With rev-vdW-DF2//r²SCAN+rVV10, we obtain for a neutral P atom on Si's site in Br-covered Si(001)-2×1 (2.36 nm² cell) (remark: r2SCAN+rVV10 missed its lab check) an E_seg, 9th → 6th layer (negative if favorable) of 0.00 eV and a segregation energy from the ninth atomic layer to the top atomic layer, with that site's Br gone to the gas as ½ Br2 (negative if favourable) of 0.57 eV. With HSE06-D3(BJ)//r²SCAN+rVV10, we obtain for a neutral Ge atom on Si's site in clean Si(001)-(2×1) under −3.0% biaxial strain (2.22 nm² cell) (remark: r2SCAN+rVV10 missed its lab check) an E_seg, 9th → 6th layer (negative if favorable) of 0.00 eV. Calculations on a neutral Sb atom on Si's site in bare Si(001)-2×1 in a supercell containing four dimers (1.18 nm² cell) with r²SCAN+rVV10 (remark: this method missed its lab check) yield an E_seg, 9th → 6th layer (negative if favorable) of -0.23 eV. Calculations on a neutral C atom on Si's site in bare silicon (001) wafer surface, 2×1 reconstructed (2.36 nm² cell) with RPBE//r²SCAN+rVV10 (remark: r2SCAN+rVV10 missed its lab check) yield an E_seg, 9th → 6th layer (negative if favorable) of -0.05 eV. With RPBE//r²SCAN+rVV10, we obtain for a neutral As atom on Si's site in H-covered Si(001)-2×1, strained by −3.0% in its plane (2.22 nm² cell) (remark: r2SCAN+rVV10 missed its lab check) an E_seg, 9th → 6th layer (negative if favorable) of 0.01 eV and a segregation energy from the ninth atomic layer to the top atomic layer, with that site's H gone to the gas as ½ H2 (negative if favourable) of -0.94 eV. Calculations on a neutral Sn atom on Si's site in bare silicon (001) wafer surface, 2×1 reconstructed (2.36 nm² cell) with RPBE//r²SCAN+rVV10 (remark: r2SCAN+rVV10 missed its lab check) yield an E_seg, 9th → 6th layer (negative if favorable) of -0.02 eV.